Computed values

| Crystal | Space group | Method | Energy of mixing from BaS2 and BaSe2 in the C2/c structure [meV/atom] |
|---|---|---|---|
| BaSeS | Cc | LDA | 18.36 |